| Compound | Space group | Case | Functional | Remark | Overall energy of reaction per atom etched [eV] |
|---|---|---|---|---|---|
| LaF₃(0001) | - | reaction La* + 3 F* + pyridine(g) → La vacancy + LaF3(py)(g) (py = pyridine) at a top La atom (originally bonded to 9 F), 1.33 nm² supercell | r2SCAN+rVV10 | not checked against measurements | 5.24 |
| amorphous AlF3 | - | reaction Al* + 3 F* + 2 HCl(g) → Al vacancy + AlFCl2(g) + 2 HF(g) at a top Al atom (originally bonded to 5 F), 1.39 nm² cell | RPBE//r2SCAN+rVV10 | r2SCAN+rVV10 missed its lab check on which materials etch; one site of one small amorphous model | 2.83 |
| fluorinated (110) face of rutile-phase SnO₂ carrying 9.3 fluorine atoms per square nanometer | - | reaction Sn* + 4 F* + 3 Sn(acac)2(g) → Sn vacancy + SnF(acac)3(g) + 3 SnF(acac)(g) at a top Sn atom (originally bonded to 5 O and 1 F), 1.29 nm² supercell | RPBE//r2SCAN+rVV10 | r2SCAN+rVV10 missed its lab check on which materials etch; sensitive to the slab's thickness | 1.83 |
| bulk solid phase of GaF₃ | R-3c | etch reaction GaF3(s) + C2H6(g) → GaF2(C2H5)(g) + HF(g) | r2SCAN+rVV10 | - | 3.52 |
| AlOF in amorphous form | - | reaction Al* + 3 F* + 3 SiCl4(g) → Al vacancy + AlCl3(g) + 3 SiFCl3(g) at a top Al atom (originally bonded to 4 F and 2 O), rebuilt surface geometry, in-plane cell area 1.39 nm² | r2SCAN+rVV10 | this method missed its lab check on which materials etch; one site of one small amorphous model | 4.63 |
| NiCl₂(10-14) | - | reaction Ni* + 2 Cl* + PF3(g) → Ni vacancy + NiCl2(PF3)(g) at a top Ni atom (originally bonded to 5 Cl), 1.44 nm² supercell | rev-vdW-DF2//r2SCAN+rVV10 | not checked against measurements; another spin state is close in energy; its electronic state is in doubt | 2.12 |
| bulk InF3 | R-3c | etch reaction InF3(s) + 2 pyridine(g) → InF3(py)2(g) (py = pyridine) | HSE06-D3(BJ)//r2SCAN+rVV10 | only r2SCAN+rVV10 has a lab check's verdict | 0.64 |
| fluorinated w-ZnO(10-10) (11.9 F/nm²) | - | reaction Zn* + 2 F* + 2 pyridine(g) → Zn vacancy + ZnF2(py)2(g) (py = pyridine) at a top Zn atom (originally bonded to 4 F and 1 O), 1.34 nm² supercell | HSE06-D3(BJ)//r2SCAN+rVV10 | not checked against measurements; the surface is metastable, as it has a lower form | 0.55 |